Computed values

orthorhombic NiSi₂P₃ (Imm2), (100) surface plane, 3.5 Å film by DFT (r2SCAN) (remark: doubtful) → electronic density of states near the Fermi level (within about 0.2 eV) 0.422 states/eV per atom
YAlSi2 (P-3m1), (10-11) surface, 10.1 Å film by DFT-PBEsol → electronic density of states near the Fermi level (within about 0.2 eV) 0.480 states/eV per atom
Pt5Pd (P4/mmm), (110) surface, 7.8 Å film by r2SCAN+SOC → electronic density of states near the Fermi level (within about 0.2 eV) 1.516 states/eV per atom
BaCu2Si (Pmmn) by DFT (r2SCAN) → electronic density of states near the Fermi level (within about 0.2 eV) 0.336 states/eV per atom
tetragonal WPd₅Cu₄ (P4/mmm), (101) surface plane, 11.0 Å film by LDA (VWN) → electronic density of states near the Fermi level (within about 0.2 eV) 0.689 states/eV per atom
LaYGa2 (P4/mmm) by DFT (r2SCAN) → electronic density of states near the Fermi level (within about 0.2 eV) 0.490 states/eV per atom, average electron speed at the Fermi level 4.634 10⁵ m/s
BaPtIn3 (I4mm), (100) surface, 9.5 Å film by rev-vdW-DF2 → electronic density of states near the Fermi level (within about 0.2 eV) 0.562 states/eV per atom
monoclinic PdAu₂Zn₆ (C2/m), (100) surface plane, 16.7 Å film by DFT (r2SCAN) → electronic density of states near the Fermi level (within about 0.2 eV) 0.284 states/eV per atom
cubic ZrRhCuIn (F-43m), (110) surface plane, 6.8 Å film by DFT-PBEsol → electronic density of states near the Fermi level (within about 0.2 eV) 0.672 states/eV per atom
cubic AuBi (Fm-3m), (110) surface plane, 10.3 Å film by r2SCAN+SOC → electronic density of states near the Fermi level (within about 0.2 eV) 0.562 states/eV per atom
rhombohedral PdSnSe₂ (R-3m), (11-20) surface plane, 5.9 Å film by rVV10 → electronic density of states near the Fermi level (within about 0.2 eV) 0.620 states/eV per atom
tetragonal Nb₅Mo₄Ru (P4/mmm) by DFT-PBEsol → electronic density of states near the Fermi level (within about 0.2 eV) 0.576 states/eV per atom, polycrystalline shear modulus in the Voigt-Reuss-Hill approximation 89.90 GPa, aggregate Young's modulus Y (VRH) 239.3 GPa, stiffness matrix element C11 405.3 GPa, stiffness matrix element C12 156.5 GPa, stiffness matrix element C13 147.0 GPa